Computed values

## chalcopyrite silver thiogallate [I-42d], S 2p core-level photoemission, reference: 2H-TaS2, in space group 194
DFT-r2SCAN results
binding energy from the valence band top: 161.45 eV
binding energy shift: 0.64 eV
initial state part of the shift: 0.06 eV
screening part of the shift: 0.58 eV